According to r2SCAN, LaYGaAl (F-43m) has a mean La Bader volume of 24.4 Å³, a mean Y Bader volume of 18.2 Å³, a mean Ga Bader volume of 28.5 Å³ and a mean Al Bader volume of 29.6 Å³.
According to r2SCAN, Mg3Pt2 (Immm) has a mean Mg Bader volume of 6.2 Å³ and a mean Pt Bader volume of 35.0 Å³.
At the r2SCAN+rVV10 level, C2HN3PbS (Pbca) shows a mean Pb Bader volume of 24.9 Å³, a mean C Bader volume of 8.3 Å³, a mean N Bader volume of 14.1 Å³, a mean H Bader volume of 5.8 Å³ and a mean S Bader volume of 27.1 Å³.
At the r2SCAN level, Sr2Pt4Si3Sb (P-4m2) shows a mean Sr Bader volume of 17.1 Å³, a mean Pt Bader volume of 24.6 Å³, a mean Si Bader volume of 14.2 Å³ and a mean Sb Bader volume of 20.2 Å³.
According to r2SCAN, RaSn(BO3)2 (R-3) has a mean Ra Bader volume of 28.0 Å³, a mean Sn Bader volume of 9.6 Å³, a mean B Bader volume of 1.7 Å³ and a mean O Bader volume of 15.5 Å³.
At the r2SCAN level, CaIrZnAl (C2/m) shows a mean Ca Bader volume of 14.3 Å³, a mean Ir Bader volume of 33.1 Å³, a mean Zn Bader volume of 18.9 Å³ and a mean Al Bader volume of 12.2 Å³.
According to r2SCAN, UCoAs2 (P4/nmm) has a mean U Bader volume of 19.5 Å³, a mean Co Bader volume of 11.8 Å³ and a mean As Bader volume of 20.6 Å³.
At the r2SCAN+rVV10 level, C9H12Cl2NO4P (P-1) shows a mean C Bader volume of 9.4 Å³, a mean H Bader volume of 5.2 Å³, a mean P Bader volume of 4.4 Å³, a mean O Bader volume of 17.4 Å³, a mean N Bader volume of 11.4 Å³ and a mean Cl Bader volume of 31.8 Å³.
According to r2SCAN, half-Heusler MgPtSb has a mean Mg Bader volume of 6.0 Å³, a mean Pt Bader volume of 29.6 Å³ and a mean Sb Bader volume of 26.7 Å³.
According to r2SCAN, CrMnAs2 (P-3m1) has a mean Cr Bader volume of 11.4 Å³, a mean Mn Bader volume of 11.6 Å³ and a mean As Bader volume of 23.3 Å³.
At the r2SCAN level, NaEuGa4 (P-6m2) shows a mean Na Bader volume of 8.5 Å³, a mean Eu Bader volume of 20.1 Å³ and a mean Ga Bader volume of 24.0 Å³.
According to r2SCAN, Cu2GeSe3 (copper germanium selenide) (P31m) has a mean Cu Bader volume of 14.9 Å³, a mean Ge Bader volume of 18.2 Å³ and a mean Se Bader volume of 27.6 Å³.
At the r2SCAN+rVV10 level, C16H8Fe3N2O9S2 (P-1) shows a mean N Bader volume of 13.9 Å³, a mean H Bader volume of 5.7 Å³, a mean Fe Bader volume of 9.2 Å³, a mean C Bader volume of 9.8 Å³, a mean O Bader volume of 19.3 Å³ and a mean S Bader volume of 25.3 Å³.
According to r2SCAN+rVV10, C6H10Cu4I4N8S2 (P-1) has a mean Cu Bader volume of 14.3 Å³, a mean C Bader volume of 8.4 Å³, a mean N Bader volume of 11.5 Å³, a mean H Bader volume of 5.9 Å³, a mean S Bader volume of 24.7 Å³ and a mean I Bader volume of 44.2 Å³.
According to r2SCAN, Ba8Sn2Bi (C2/m) has a mean Ba Bader volume of 42.3 Å³, a mean Sn Bader volume of 64.3 Å³ and a mean Bi Bader volume of 67.6 Å³.
According to r2SCAN, BaCd2Ti2O7 (Imm2) has a mean Ba Bader volume of 23.1 Å³, a mean Cd Bader volume of 15.9 Å³, a mean Ti Bader volume of 7.7 Å³ and a mean O Bader volume of 14.4 Å³.
According to r2SCAN, TiNbGa6 (P4/mmm) has a mean Ti Bader volume of 11.1 Å³, a mean Nb Bader volume of 15.7 Å³ and a mean Ga Bader volume of 16.3 Å³.
According to r2SCAN, Mg3ZnGa (C2/m) has a mean Mg Bader volume of 7.8 Å³, a mean Zn Bader volume of 35.5 Å³ and a mean Ga Bader volume of 38.8 Å³.
According to r2SCAN, PtAg14Au (Amm2) has a mean Pt Bader volume of 19.6 Å³, a mean Ag Bader volume of 16.8 Å³ and a mean Au Bader volume of 19.1 Å³.
At the r2SCAN+rVV10 level, C7H7Cl2N (P21/c) shows a mean C Bader volume of 9.4 Å³, a mean H Bader volume of 6.1 Å³, a mean N Bader volume of 15.4 Å³ and a mean Cl Bader volume of 28.5 Å³.
At the r2SCAN level, AuGaO2 (P63/mmc) shows a mean Au Bader volume of 18.9 Å³, a mean Ga Bader volume of 7.1 Å³ and a mean O Bader volume of 11.1 Å³.
At the r2SCAN level, Ca2In9Sn (P4/mmm) shows a mean Ca Bader volume of 14.8 Å³, a mean In Bader volume of 28.5 Å³ and a mean Sn Bader volume of 27.9 Å³.
At the r2SCAN level, V3GeN (Cmcm) shows a mean V Bader volume of 10.1 Å³, a mean Ge Bader volume of 18.6 Å³ and a mean N Bader volume of 9.6 Å³.
At the r2SCAN level, UNi2Sn (Fm-3m) shows a mean U Bader volume of 19.3 Å³, a mean Ni Bader volume of 14.4 Å³ and a mean Sn Bader volume of 19.9 Å³.